DFT results

## monoclinic TaNb$_{3}$C$_{5}$ in Cm
mBEEF results
remark: doubtful: it includes the strain energy of another functional's geometry
excess enthalpy over a mechanical mixture of I4/m Ta$_{4}$C$_{5}$ and I4/m Nb$_{4}$C$_{5}$: -0.145 meV/atom

## monoclinic Ta$_{3}$NbC$_{5}$ in Cm
LDA results
remark: doubtful: it includes the strain energy of another functional's geometry
excess enthalpy over a mechanical mixture of I4/m Ta$_{4}$C$_{5}$ and I4/m Nb$_{4}$C$_{5}$: 0.462 meV/atom